Task: estimate the r²SCAN result for triclinic Mn$_{24}$Co$_5$ [P1].
Answer: distance between nearest manganese atoms 2.23 angstrom and minimum Mn–Co interatomic distance 2.56 angstrom

Task: estimate the r²SCAN result for CuMgScSe3 [P21/m].
Answer: minimum Cu–Se interatomic distance 2.40 angstrom, minimum Sc–Se interatomic distance 2.68 angstrom and minimum Mg–Se interatomic distance 2.80 angstrom

Q: What does r2SCAN+U give for orthorhombic FrNiInF$_6$ [Imma]?
A: The minimum Ni–F interatomic distance is 1.97 angstrom, the minimum In–F interatomic distance is 2.06 angstrom and the minimum Fr–F interatomic distance is 3.12 angstrom.

Q: What does r²SCAN give for orthorhombic CaMgAg [Pnma]?
A: The minimum Mg–Ag interatomic distance is 2.86 angstrom and the minimum Ca–Ag interatomic distance is 3.19 angstrom.

Task: estimate the r²SCAN result for Ti2Mn2Sn [Cmmm].
Answer: distance between nearest manganese atoms 2.52 angstrom, minimum Mn–Sn interatomic distance 2.65 angstrom and minimum Ti–Mn interatomic distance 2.68 angstrom

Q: What does r²SCAN give for orthorhombic SrMg$_5$Au$_2$ [Immm]?
A: The minimum Mg–Au interatomic distance is 2.68 angstrom and the minimum Sr–Au interatomic distance is 3.38 angstrom.

Q: What does r²SCAN give for cubic LiVRhGa [F$\bar{4}$3m]?
A: The minimum Li–Ga interatomic distance is 2.56 angstrom, the minimum Li–V interatomic distance is 2.56 angstrom and the minimum V–Rh interatomic distance is 2.56 angstrom.

Q: What does r2SCAN+rVV10 give for monoclinic CaLa$_5$Bi$_6$ [C2/m]?
A: The minimum Ca–Bi interatomic distance is 3.30 angstrom and the minimum La–Bi interatomic distance is 3.30 angstrom.

Task: estimate the r²SCAN result for orthorhombic FrF$_3$ [P2$_1$2$_1$2$_1$].
Answer: distance between nearest fluorine atoms 1.71 angstrom and minimum Fr–F interatomic distance 3.05 angstrom

Q: What does r2SCAN+U give for AtFeO6Ra [No. 149]?
A: The minimum At–O interatomic distance is 2.00 angstrom, the minimum Fe–O interatomic distance is 2.04 angstrom and the minimum Ra–O interatomic distance is 2.79 angstrom.

Task: estimate the r²SCAN result for monoclinic ZrTi$_2$Ni$_4$P$_4$ [Pm].
Answer: minimum Ni–P interatomic distance 2.24 angstrom, minimum Ti–P interatomic distance 2.41 angstrom and minimum Zr–P interatomic distance 2.60 angstrom

Task: estimate the r2SCAN+rVV10 result for monoclinic C$_{10}$H$_{10}$CdCl$_2$N$_2$ [P2$_1$/c].
Answer: minimum H–C interatomic distance 1.08 angstrom, minimum N–C interatomic distance 1.34 angstrom, minimum N–Cd interatomic distance 2.34 angstrom and minimum H–Cl interatomic distance 2.64 angstrom

Task: estimate the r2SCAN+rVV10 result for monoclinic Rb$_3$Ho$_2$YSe$_6$ [C2/m].
Answer: minimum Ho–Se interatomic distance 2.86 angstrom, minimum Y–Se interatomic distance 2.88 angstrom and minimum Rb–Se interatomic distance 3.39 angstrom

Task: estimate the r²SCAN result for tetragonal Rb$_3$Hg$_2$F$_7$ [I4/mmm].
Answer: minimum Hg–F interatomic distance 2.24 angstrom and minimum Rb–F interatomic distance 2.70 angstrom

Task: estimate the r2SCAN+U result for monoclinic Li$_4$MgMnO$_6$ [C2].
Answer: minimum Mn–O interatomic distance 1.88 angstrom, minimum Li–O interatomic distance 2.00 angstrom and minimum Mg–O interatomic distance 2.03 angstrom

Task: estimate the r2SCAN+rVV10 result for cubic K$_6$RaBr$_8$ [Fm$\bar{3}$m].
Answer: minimum Ra–Br interatomic distance 3.26 angstrom and minimum K–Br interatomic distance 3.30 angstrom

Q: What does r²SCAN give for orthorhombic NiInPaS$_3$ [Cmcm]?
A: The minimum Ni–S interatomic distance is 2.25 angstrom, the minimum Pa–S interatomic distance is 2.65 angstrom and the minimum In–S interatomic distance is 3.21 angstrom.

Task: estimate the r²SCAN result for monoclinic Ti$_2$Mo$_6$Al [C2/m].
Answer: distance between nearest molybdenum atoms 2.56 angstrom, minimum Ti–Mo interatomic distance 2.69 angstrom and minimum Mo–Al interatomic distance 2.74 angstrom

Task: estimate the r2SCAN+rVV10 result for Cs2Er2NpSe6 [C2/m].
Answer: minimum Np–Se interatomic distance 2.83 angstrom, minimum Er–Se interatomic distance 2.84 angstrom and minimum Cs–Se interatomic distance 3.58 angstrom

Task: estimate the r2SCAN+rVV10 result for orthorhombic K$_3$GaBi$_2$ [Ibam].
Answer: minimum Ga–Bi interatomic distance 2.83 angstrom and minimum K–Bi interatomic distance 3.47 angstrom

Q: What does r²SCAN give for rhombohedral Mg$_2$Ti$_2$Pt$_3$ [R3m]?
A: The minimum Mg–Pt interatomic distance is 2.62 angstrom and the minimum Ti–Pt interatomic distance is 2.62 angstrom.

Task: estimate the r²SCAN result for Pd2AuZn [I4/mmm].
Answer: minimum Pd–Au interatomic distance 2.73 angstrom and minimum Pd–Zn interatomic distance 2.73 angstrom

Task: estimate the r²SCAN result for orthorhombic Fe$_2$RhPt [Pmmm].
Answer: minimum Fe–Rh interatomic distance 2.61 angstrom and minimum Fe–Pt interatomic distance 2.65 angstrom

Q: What does r2SCAN+U+rVV10 give for monoclinic Ga$_2$CrCl$_8$ [C2/m]?
A: The minimum Ga–Cl interatomic distance is 2.13 angstrom and the minimum Cr–Cl interatomic distance is 2.42 angstrom.